First-principles data

| crystal | case | method | remark | transition-state energy referenced to the reactants at infinite separation [eV] | activation energy from the adsorbed state [eV] | ΔE‡ shift of the TS level by the inhibitor (inhibited − uninhibited, best site on each) [eV] | ΔE_rxn (separated reactants → adsorbed products) [eV] | reaction energy from the separated reactants to the separated products [eV] |
|---|---|---|---|---|---|---|---|---|
| a-SiO2 slab with 4.1 surface OH per nm² | reaction Mo(CO)6 → Mo(CO)5* + CO at a full inhibitor layer of methanesulfonic acid (bound by MeSO3H + OH* → CH3SO3* + H2O; 3.4 per nm²), less one molecule per cell,, slab cell with a surface area of 1.45 nm² | optB88-vdW//r2SCAN+rVV10 | not checked against measurements; one patch of a glass that a learned potential made; the slab has a lower form | 0.31 | 1.43 | 0.17 | 0.25 | 0.58 |